First-principles data

Mg5CdS6, (010) film, about 11 Å thick ({110} on the underlying cubic axes); PBEsol; calculated lowest direct band-gap energy E_dir 1.478 eV
orthorhombic Au₂SrSiSe₄ (100) surface [#23], film thickness 6.6 Å; HSE06; calculated lowest direct band-gap energy E_dir 3.307 eV